The reaction O-Zr(C5H5)(OH)2* + H2O → O-Zr(OH)3* + CpH (co-reactant's ligand exchange; following O-H* + ZrCp(NMe2)3 → O-Zr(C5H5)(NMe2)2* + HNMe2 and then O-Zr(C5H5)(NMe2)2* + H2O → O-Zr(C5H5)(NMe2)(OH)* + HNMe2 and then O-Zr(C5H5)(NMe2)(OH)* + H2O → O-Zr(C5H5)(OH)2* + HNMe2; the grafted Zr is bonded to one O of the surface) on α-cristobalite SiO$_2$(101) at a hydroxyl coverage of 4.9 nm⁻² (one OH per silanol Si) (1.63 nm² supercell) was studied in HSE06-D3(BJ)//r2SCAN+rVV10, where its lowest unoccupied orbital energy of the slab on the vacuum scale after the step, once any gaseous product has left equals -1.43 eV.